Simulation summary

formula, space group, system, lab value, theory, remark, surface formation energy [J m⁻²]
AgF2 (100), I4/mcm, 8.3 Å film, -, PBEsol, -, 0.17
V3Ga2 (100), P4/mbm, 9.8 Å film, -, HSE06, doubtful: it includes the strain energy of another functional's geometry, 2.58
A15 Fe (001), -, 7.2 Å film, Fe (phase not stated): mean surface energy = 2.08 J/m² (at the melting point), r2SCAN, -, 2.42
LaCu2F6, C2/m, "(110) surface, 11.1 Å film", -, WC, doubtful: it includes the strain energy of another functional's geometry, 0.33
HfGeO4, P4/nbm, "(100) surface, 5.1 Å film", -, HSE06, -, 0.80
ordered AgCl0.5Br0.5 (010), Fmm2, 17.7 Å film, -, PET-MAD-S 1.6 (machine-learned potential), -, 0.08
ordered Mg0.5Zn0.5Sc (110), P4mm, 4.4 Å film, -, PET-OMAD-S (machine-learned potential), -, 1.04
KHBr2 (11-20), P6_3/mmc, 12.8 Å film, -, r2SCAN, -, 0.12
ZnIn2SnSb4 (100), I-42m, 12.8 Å film, -, LDA, doubtful: it includes the strain energy of another functional's geometry, 0.81
TaNb2Mn3 (110), P4/mmm, 4.3 Å film, -, AM05, doubtful: it includes the strain energy of another functional's geometry, 3.06
GaAlAsSb (010), Cm, 10.6 Å film, -, r2SCAN, -, 0.37
LiSrBi (100), P4/nmm, 12.0 Å film, -, PBEsol+D3, doubtful: it includes the strain energy of another functional's geometry, 0.91
Lu4Hf3O12, P-1, "(100) surface, 12.0 Å film", -, r2SCAN, -, 1.56
LaPdGe2Si (100), I4mm, 8.9 Å film, -, PBEsol, -, 1.00
Cs2SnCl2I2 (100), I4/mmm, 8.3 Å film, -, r2SCAN, -, 0.16
Rb2VF2Br4 (101), I4/mmm, 11.6 Å film, -, MACE-MPA-0 (machine-learned potential), -, 0.00